First-principles data

crystal  system  functional  remark  result
Si–Si bond cleavage in the silicon cluster model SiH₃-SiH₃ by HF in water  2 additional explicit water molecules, 1 M etchant, associative mechanism  LC-ωPBE-D3(BJ)/SMD//B3LYP-D4  this method missed its lab check  Gibbs energy of the reactant complex relative to the separated reactants (25 °C) 28.1 kJ/mol; Gibbs energy of the first transition state relative to the separated reactants (Si-F forms and 2 H transfers, 25 °C) 122.0 kJ/mol; Gibbs energy of the intermediate relative to the separated reactants (adduct, 25 °C) 116.5 kJ/mol; Gibbs energy of the second transition state relative to the separated reactants (Si-Si breaks and H transfer, 25 °C) 124.6 kJ/mol; Gibbs energy of the product complex relative to the separated reactants (25 °C) -51.1 kJ/mol
breaking of the silicon-silicon bond in Si(OH)₃-SiH(SiH₃)₂ (a molecular model of silicon) by the F⁻ ion in water  3 additional explicit water molecules, 1 M etchant, associative mechanism  LC-ωPBE-D3(BJ)/SMD//B3LYP-D4  this method missed its lab check  Gibbs energy of the reactant complex relative to the separated reactants (25 °C) 17.9 kJ/mol; Gibbs energy of the first transition state relative to the separated reactants (Si-F forms, 25 °C) 47.8 kJ/mol; Gibbs energy of the first intermediate relative to the separated reactants (adduct, 25 °C) 36.9 kJ/mol; Gibbs energy of the second transition state relative to the separated reactants (Si-Si breaks, 25 °C) 51.3 kJ/mol; Gibbs energy of the second intermediate relative to the separated reactants (with the bond broken and a new group on the center, 25 °C) 25.6 kJ/mol; Gibbs energy of the third transition state relative to the separated reactants (H transfer, 25 °C) 36.3 kJ/mol
oxidation of the SiGe model compound Si(GeH₃)₃–H at the Si–H bond with ClO⁻ in aqueous solution  3 additional explicit water molecules, 1 M etchant, stepwise oxidation  ωB97M-V/C-PCM//B3LYP-D4  this method missed its lab check  Gibbs energy of the reactant complex relative to the separated reactants (25 °C) 43.4 kJ/mol; Gibbs energy of the first transition state relative to the separated reactants (Si-O forms, 25 °C) 41.4 kJ/mol; Gibbs energy of the intermediate relative to the separated reactants (adduct, 25 °C) 38.1 kJ/mol; Gibbs energy of the second transition state relative to the separated reactants (H-O forms, Si-H breaks and O-Cl breaks, 25 °C) 92.3 kJ/mol; Gibbs energy of the product complex relative to the separated reactants (25 °C) -364.8 kJ/mol
the aqueous cleavage of the Si-O bond of SiH(GeH3)2-OH (a cluster model of SiGe) by OH⁻  3 further explicit waters, etchant at 1 mol/L, associative path  PBE0-D3(BJ)/SMD//B3LYP-D4  this method missed its lab check  Gibbs energy of the reactant complex relative to the separated reactants (25 °C) -18.9 kJ/mol; Gibbs energy of the first transition state relative to the separated reactants (Si-O forms, 25 °C) 39.8 kJ/mol; Gibbs energy of the intermediate relative to the separated reactants (adduct, 25 °C) 3.8 kJ/mol; Gibbs energy of the second transition state relative to the separated reactants (Si-O breaks and H transfer, 25 °C) 42.8 kJ/mol; Gibbs energy of the product complex relative to the separated reactants (25 °C) -17.9 kJ/mol
aqueous HfF₃-OHf(OH)₃ + OH⁻ reaction (Hf–O cleavage, HfO₂ cluster model)  3 additional explicit water molecules, 1 M etchant, hydrolysis  r²SCAN-D4/SMD//B3LYP-D4  this method missed its lab check; includes the metal's uptake of water; the metal may hold too few waters; forms with a further bridge, which can be much lower, were left out  Gibbs energy of the reactant complex relative to the separated reactants (25 °C) -179.1 kJ/mol; Gibbs energy of the transition state relative to the separated reactants (Hf-O breaks, 25 °C) -116.2 kJ/mol; Gibbs energy of the product complex relative to the separated reactants (25 °C) -137.2 kJ/mol
scission of the Si-N bond of Si(OH)₃-NHSi(OH)₃ (a Si3N4 model cluster) by H₂F₃⁻ in aqueous solution  3 additional explicit water molecules, 1 M etchant, associative mechanism  PBE0-D3(BJ)/SMD//B3LYP-D4  this method missed its lab check  Gibbs energy of the reactant complex relative to the separated reactants (25 °C) 0.9 kJ/mol; Gibbs energy of the first transition state relative to the separated reactants (Si-F forms and H transfer, 25 °C) 40.2 kJ/mol; Gibbs energy of the intermediate relative to the separated reactants (adduct, 25 °C) -14.9 kJ/mol; Gibbs energy of the second transition state relative to the separated reactants (Si-N breaks and H transfer, 25 °C) 3.3 kJ/mol; Gibbs energy of the product complex relative to the separated reactants (25 °C) -59.0 kJ/mol
the aqueous cleavage of the Ge-Ge bond of GeH2(GeH3)-GeH3 (a cluster model of germanium) by F⁻  6 further explicit waters, etchant at 1 mol/L, direct path with no adduct  LC-ωPBE-D3(BJ)/SMD//B3LYP-D4  this method missed its lab check  Gibbs energy of the reactant complex relative to the separated reactants (25 °C) 17.7 kJ/mol; Gibbs energy of the first intermediate relative to the separated reactants (with the bond broken and a new group on the center, 25 °C) 150.8 kJ/mol; Gibbs energy of the second intermediate relative to the separated reactants (with the bond broken and a new group on the center, 25 °C) 145.8 kJ/mol; Gibbs energy of the third transition state relative to the separated reactants (H transfer, 25 °C) 157.0 kJ/mol; Gibbs energy of the product complex relative to the separated reactants (25 °C) 54.4 kJ/mol
the aqueous cleavage of the Si-Si bond of Si(SiH3)(OH)2-SiH3 (a cluster model of silicon) by OH⁻  2 further explicit waters, etchant at 1 mol/L, associative path  ωB97M-V/C-PCM//B3LYP-D4  this method missed its lab check  Gibbs energy of the reactant complex relative to the separated reactants (25 °C) -33.0 kJ/mol; Gibbs energy of the first transition state relative to the separated reactants (Si-O forms, 25 °C) 11.3 kJ/mol; Gibbs energy of the first intermediate relative to the separated reactants (adduct, 25 °C) -9.6 kJ/mol; Gibbs energy of the second transition state relative to the separated reactants (Si-Si breaks, 25 °C) -10.8 kJ/mol; Gibbs energy of the second intermediate relative to the separated reactants (with the bond broken and a new group on the center, 25 °C) -46.7 kJ/mol; Gibbs energy of the third transition state relative to the separated reactants (H transfer, 25 °C) -43.6 kJ/mol